Calculated properties

α-cristobalite SiO₂(101) surface with 4.9 single silanol groups per nm², band of the O-H stretch of weakly hydrogen-bonded OH bonded to Si (the higher in wavenumber of 2 such; 2 modes per cell) at the reacting site before the step O-SiMe3* + WF6 → O-WF5* + SiMe3F (earlier: SiMe3(NMe2) binds at O-H and loses NMe2 as HNMe2), in-plane cell area of 1.6 nm² | PBEsol | mean internuclear distance r of the bonds taking part in the stretch 0.980 Å